{"compound": "RbCoO2", "space_group": "Cmce", "method": "r²SCAN", "largest atomic moment [μB]": 2.59, "magnetisation [T]": 0.00, "lead of parallel spins over the best other order [meV per magnetic atom]": -190}
{"compound": "CrVO2F", "space_group": "Cc", "method": "r2SCAN+rVV10", "largest atomic moment [μB]": 2.56, "magnetisation [T]": 0.17, "lead of parallel spins over the best other order [meV per magnetic atom]": -46}
{"compound": "Tl2CuMnFeTe4", "space_group": "P4222", "method": "r2SCAN+rVV10", "largest atomic moment [μB]": 4.09, "magnetisation [T]": 0.00, "lead of parallel spins over the best other order [meV per magnetic atom]": -263}
{"compound": "VO2 (vanadium dioxide)", "space_group": "Pca21", "method": "r2SCAN+U", "largest atomic moment [μB]": 0.84, "magnetisation [T]": 0.40}
{"compound": "Li3CuMn2S4", "space_group": "P-42m", "method": "GGA-PBE", "largest atomic moment [μB]": 3.78, "magnetisation [T]": 0.00, "lead of parallel spins over the best other order [meV per magnetic atom]": -227}
{"compound": "ordered Cs0.5K0.5Te", "space_group": "Fm-3m", "method": "GGA-PBE", "largest atomic moment [μB]": 0.73, "magnetisation [T]": 0.12, "size of the spin polarisation at Fermi level [%]": 18, "lead of parallel spins over the best other order [meV per magnetic atom]": 11}
{"compound": "NiCrBr4", "space_group": "Pc", "method": "r2SCAN+U+rVV10", "largest atomic moment [μB]": 3.57, "magnetisation [T]": 0.16, "lead of parallel spins over the best other order [meV per magnetic atom]": -16.1}
{"compound": "FeO2 (iron dioxide)", "space_group": "P2/c", "method": "r2SCAN+U", "largest atomic moment [μB]": 3.83, "magnetisation [T]": 0.00, "lead of parallel spins over the best other order [meV per magnetic atom]": -7}
{"compound": "ScTa2CoB4", "space_group": "Immm", "method": "r²SCAN", "largest atomic moment [μB]": 0.19, "magnetisation [T]": 0.02, "size of the spin polarisation at Fermi level [%]": 9, "lead of parallel spins over the best other order [meV per magnetic atom]": 1}
{"compound": "Ba2VSi2O7Te", "space_group": "Pba2", "method": "r2SCAN+U", "largest atomic moment [μB]": 1.10, "magnetisation [T]": 0.00, "lead of parallel spins over the best other order [meV per magnetic atom]": -2}
{"compound": "CsRu2Se3", "space_group": "Cmcm", "method": "r2SCANh", "largest atomic moment [μB]": 0.69, "magnetisation [T]": 0.00}
{"compound": "Eu2Be3SiP2", "space_group": "P3m1", "method": "r²SCAN", "largest atomic moment [μB]": 6.73, "magnetisation [T]": 1.15, "size of the spin polarisation at Fermi level [%]": 92, "lead of parallel spins over the best other order [meV per magnetic atom]": 5}